First-principles data

Within PBE0-D3(BJ), the gas-phase reaction Al(Me-amd)3 + H2O → Al(OH)(Me-amd)2 + HMe-amd (Me-amd: N,N'-dimethylacetamidinato) (remark: not checked against measurements; the saddle lies below the separated products; the reactants first form a complex; the barrier from the reactants' complex may be much higher) is found to have a one-step activation enthalpy at 298 K relative to the separated reactants of -31.7 kJ mol⁻¹ and an activation entropy at 298 K and 1 bar for a single step, relative to separated reactants of -203 J/(mol K).
the reaction of SiH(CH<sub>3</sub>)<sub>3</sub> with N<sub>2</sub>H<sub>4</sub> to form SiH(CH<sub>3</sub>)<sub>2</sub>(NHNH<sub>2</sub>) and CH<sub>4</sub> in the gas phase was studied in ωB97M-V//ωB97X-D3(BJ) (remark: this method missed its lab check on activation energies), where its enthalpy of the singlet transition state relative to the separated reactants at 298 K equals 192.1 kJ mol⁻¹.
Within ωB97M-V//ωB97X-D3(BJ), the gas-phase reaction SiCl(CH3)3 + cyclo[NHSiH2NHSiH2] → Si(CH3)3(cyclo[NSiH2NHSiH2]) + HCl (second reactant: a molecular model of a silazane ring of two Si; surface modeled: silicon nitride) (remark: not checked against measurements; a structure keeps a stray imaginary mode) is found to have an enthalpy of the singlet transition state relative to the separated reactants at 298 K of 105.6 kJ mol⁻¹.
Within ωB97M-V//PBE0-D3(BJ), the gas-phase reaction AgCp + H2O → Ag(OH) + CpH (remark: not checked against measurements; the saddle lies below the separated products; the barrier from the reactants' complex may be much higher) is found to have a one-step activation enthalpy at 298 K relative to the separated reactants of 11.5 kJ mol⁻¹, a one-step free-energy barrier at T = 298 K and p = 1 bar, measured from the isolated reactants of 58 kJ mol⁻¹, a one-step free-energy barrier at T = 500 K and p = 1 bar, measured from the isolated reactants of 89 kJ mol⁻¹ and a one-step free-energy barrier at T = 700 K and p = 1 bar, measured from the isolated reactants of 120 kJ mol⁻¹.
the gas-phase reaction AlCl2(OtBu) → AlCl2(OH) + Me2C=CH2 was studied in ωB97M(2)//PBE0-D3(BJ) (remark: not checked against measurements), where its enthalpy of activation at 298 K (one step) equals 234.1 kJ mol⁻¹.
the addition reaction MoOCl<sub>3</sub> + SiH<sub>4</sub> → Mo(SiH<sub>3</sub>)(OH)Cl<sub>3</sub> in the gas phase was studied in PW6B95-D3(BJ)//ωB97X-D3(BJ) (remark: not checked against measurements), where its activation enthalpy ΔH‡ at 298 K for the doublet pathway from isolated reactants equals 142.3 kJ mol⁻¹.
Within r2SCAN-D4//PBE0-D3(BJ), the gas-phase reaction SiH3(iPr) → SiH4 + propene (remark: not checked against measurements) is found to have an enthalpy of activation at 298 K (one step) of 309.7 kJ mol⁻¹.
the gas-phase reaction TaEtF4 → TaHF4 + C2H4 was studied in ωB97M-V//PBE0-D3(BJ) (remark: not checked against measurements), where its enthalpy of activation at 298 K (one step) equals 140.4 kJ mol⁻¹, its one-step activation free energy at 298 K and 1 bar equals 146 kJ mol⁻¹, its one-step activation free energy at 500 K and 1 bar equals 149 kJ mol⁻¹ and its one-step activation free energy at 700 K and 1 bar equals 152 kJ mol⁻¹.
Within r2SCAN-D4//ωB97X-D3(BJ), the addition reaction WOF<sub>4</sub> + H<sub>2</sub> → WH(OH)F<sub>4</sub> in the gas phase (remark: not checked against measurements) is found to have an enthalpy of the singlet transition state relative to the separated reactants at 298 K of 181.2 kJ mol⁻¹.
the gas-phase reaction Si(CH3)3(OCH3) + SiH(NH2)3 → SiH(CH3)3 + Si(NH2)3(OCH3) (second reactant: a molecular model of a hydride on nitride; surface modeled: silicon nitride) was studied in ωB97M-V//ωB97X-D3(BJ) (remark: not checked against measurements), where its enthalpy of the singlet transition state relative to the separated reactants at 298 K equals 103.7 kJ mol⁻¹.
the gas-phase reaction Al(CH3CH(CH3)O)(CH3)2 + Si(OCH3)(OSiH3)3 → Al(OSi(OSiH3)3)(CH3)2 + CH3CH(CH3)OCH3 (second reactant: a molecular model of a methoxy group; surface modeled: silica) was studied in r2SCAN-D4//ωB97X-D3(BJ) (remark: not checked against measurements), where its enthalpy of the singlet transition state relative to the separated reactants at 298 K equals 91.0 kJ mol⁻¹.
the vapor-phase exchange reaction of NbI<sub>5</sub> with SiH<sub>3</sub>N(CH<sub>3</sub>)<sub>2</sub> yielding Nb(N(CH<sub>3</sub>)<sub>2</sub>)I4 and SiH<sub>3</sub>I was studied in PBE0-D3(BJ)//ωB97X-D3(BJ) (remark: not checked against measurements), where its enthalpy of the singlet transition state relative to the separated reactants at 298 K equals 38.6 kJ mol⁻¹.
Within PW6B95-D3(BJ)//ωB97X-D3(BJ), the reaction of GeCl<sub>4</sub> with HCOOH to form GeCl<sub>3</sub>OCHO and HCl in the gas phase (remark: the same calculation in ωB97M-V missed its lab check on activation energies) is found to have an enthalpy of the singlet transition state relative to the separated reactants at 298 K of 74.8 kJ mol⁻¹.
the gas-phase silylation Ru(dmpd)2 + SiH4 → Ru(SiH3)(dmpd) + Hdmpd (Hdmpd: 2,4-dimethyl-1,3-pentadiene, dmpd: 2,4-dimethylpentadienyl) was studied in r2SCAN-D4//ωB97X-D3(BJ) (remark: not checked against measurements; the saddle lies below the separated products; part of the path wasn't followed, so the barrier may be higher), where its enthalpy of the singlet transition state relative to the separated reactants at 298 K equals 49.5 kJ mol⁻¹.
Within PBE0-D3(BJ), the gas-phase reaction Cu(OtBu) → Cu(OH) + Me2C=CH2 (remark: not checked against measurements) is found to have an enthalpy of activation at 298 K (one step) of 210.6 kJ mol⁻¹ and a single-step entropy of activation, ΔS‡, at 298 K and 1 bar of 2 J/(mol K).
Within optB88-vdW//ωB97M-V, the gas-phase reaction Sc(acac)3 → Sc(CH3C(O)CHC(CH2)O)(acac) + Hacac (Hacac: acetylacetone (enol), acac: acetylacetonate) (remark: the same calculation in ωB97M-V missed its lab check on main-group barriers; the saddle lies below the separated products) is found to have an activation enthalpy at 298 K (one step) of 163.4 kJ mol⁻¹.